{"compound": "splitting of chemisorbed HCl into chlorine and hydrogen adatoms on Ru(0001) pre-covered by chlorine at 6.9 atoms/nm²", "system": "1.02 nm² surface supercell", "method": "rev-vdW-DF2", "remark": "this method missed its lab check on clean surfaces' barriers; the saddle is mainly another motion than the bond's breaking; it binds differently on the clean surface; the clean surface's value is doubtful", "difference in gas-referenced transition-state energy between the covered and clean surfaces (covered − clean) [eV]": 0.30}